Simulation summary

crystal  space group  theory  bulk modulus [GPa]
SbI$_3$Cl$_2$F$_6$  P$\bar{1}$  LDA  24
In3Al3Sb2P2As2  Cm  MACE-MPA-0+D3(BJ) (machine-learned potential)  67
Zn$_2$PBr  P3m1  SevenNet-l3i5+D3(BJ) (machine-learned potential)  39
SnGe$_4$STe$_4$  R3m  PET-OMat-S (machine-learned potential)  30
In$_6$P$_2$As$_2$BiSb  C2  SevenNet-0 (machine-learned potential)  41
Hf$_2$Ti$_2$AlN$_3$ (hafnium titanium aluminum nitride)  P6$_3$/mmc  SevenNet-l3i5 (machine-learned potential)  186
Mg$_3$SeO$_6$  R$\bar{3}$  PBEsol  141
ordered WSe$_{1.25}$Te$_{0.75}$  P3m1  optB88-vdW  44
SnGe$_2$O$_6$  C2  rigid-ion Morse (force field)  9
Ge$_7$Si$_5$  P3m1  MACE-MPA-0 (machine-learned potential)  79
Li$_2$TaNbO$_6$ (lithium tantalum niobium oxide)  R3  PET-MAD-S 1.6 (machine-learned potential)  117
AlIn$_5$As$_4$P$_2$  Pmm2  PET-OMat-S (machine-learned potential)  54
Cs$_2$SnPbI$_6$ (cesium tin lead iodide)  Pmn2$_1$  PET-OMat-S (machine-learned potential)  9
GeWO$_5$  Pmc2$_1$  SevenNet-0 (machine-learned potential)  34
Au-Cu-Sn compound Au$_5$CuSn$_6$  P$\bar{3}$m1  PET-OMAD-S (machine-learned potential)  85
SrAgNiAs$_2$ (strontium silver nickel arsenide)  I$\bar{4}$m2  PET-OMat-S (machine-learned potential)  69